DFT results

## Ga4CdSb4Se in R3m
TASK results
calculated direct–fundamental bandgap difference (TASK): 0.00 eV

## ScGe2 in Cmmm
r2SCAN meta-GGA results
mean interband contribution to Im ε between 800 and 2500 nm: 44.0
average 700–1350 nm optical absorption per particle volume for a small spherical nanoparticle in water: 4.3 μm² per μm³
average 400–700 nm optical absorption per particle volume for a small spherical nanoparticle in water: 12.8 μm² per μm³